First-principles data

r2SCAN+rVV10 run on Ga2AlB3N6 in R3, at p = 6 GPa finished: electron effective mass = 0.37 electron masses
DFT (r2SCAN) run on SrCaAsI in Pmm2 finished: electron effective mass = 0.31 electron masses
PBEsol+D3(BJ) run on demicheleite-(Cl) (BiSCl), -4.5% uniaxial deformation along [010] finished: electron effective mass = 0.67 electron masses
DFT (PBE) run on Ba2Sr2MoRuO8 in Amm2, +2% biaxial strain in (001), no Poisson relaxation (remark: doubtful: the gap is so narrow that the bands may be inverted) finished: electron effective mass = 0.71 electron masses
DFT (PBE) run on CdMgZn2Se4 in P-42m finished: electron effective mass = 0.11 electron masses
DFT (PBE) run on Ta3N5 in Cmcm, +1.6% biaxial strain in the (001) plane, other dimensions held finished: electron effective mass = 0.45 electron masses
DFT (PBEsol) run on LaTa3O9 in C2/m, +2% uniaxial strain along [010] (remark: doubtful) finished: electron effective mass = 0.46 electron masses
DFT (PBEsol) run on Al5As2Sb3 in I-4m2 finished: electron effective mass = 0.13 electron masses
DFT (PBE) run on Ga3AlO6 in Cm, +1.6% uniaxial deformation along [010] finished: electron effective mass = 0.26 electron masses
DFT (r2SCAN) run on Ba2YNbO6 in Fm-3m, +1.5% biaxial strain parallel to (001) (remark: doubtful) finished: electron effective mass = 0.74 electron masses
PBE+D3(BJ) run on I-AuBr, +3% biaxial strain in (001), no Poisson relaxation (remark: doubtful) finished: electron effective mass = 0.71 electron masses
DFT (PBE) run on Ge3Si3N8 in Imm2 finished: electron effective mass = 0.37 electron masses
DFT (PBEsol) run on β-GaAlO3, [001], [010] shear strain component = +5.4% finished: electron effective mass = 0.32 electron masses
DFT (PBEsol) run on SnSiO4 in F-43m finished: electron effective mass = 0.49 electron masses
MS2 run on In2Ga2AlP5 in C222 finished: electron effective mass = 0.20 electron masses
GLLB-SC run on ZrSn4S10 in P-3m1 finished: electron effective mass = 0.61 electron masses
DFT (PBEsol) run on BeS2 in Cccm, +4.5% biaxial strain in (001), no Poisson relaxation finished: electron effective mass = 0.27 electron masses
optB88-vdW run on Na2YAuCl6 in Fm-3m, at p = 4 GPa finished: electron effective mass = 0.42 electron masses
DFT (PBEsol) run on Ga3AlSb4 in Pmm2, uniaxially strained by +1.5% along [010], zero transverse strain (remark: doubtful: the gap is so narrow that the bands may be inverted) finished: electron effective mass = 0.02 electron masses
DFT (PBEsol) run on MgGaAlO4 in Imma, +1.5% biaxial strain parallel to (001) finished: electron effective mass = 0.32 electron masses
rev-vdW-DF2 run on WMoS3Se in P3m1, +2% biaxial strain in (0001), no Poisson relaxation finished: electron effective mass = 0.43 electron masses
DFT (PBEsol) run on YGa3Al2N6 in P3m1 finished: electron effective mass = 0.24 electron masses
LDA+SOC run on WSSe in P-6m2 (remark: doubtful) finished: electron effective mass = 0.51 electron masses
DFT (PBEsol) run on WMoS2Te2, ultrathin sheet finished: electron effective mass = 0.49 electron masses